ordered Cd0.5Hg0.5S0.5Se0.5 (space group #46), +1% equibiaxial strain in (001) by PET-OMAD-S (machine-learned potential) → volume per atom 26.8 Å^3/atom
C10H4F2O2S (space group #62) by DSH → theoretical lowest direct bandgap 6.560 eV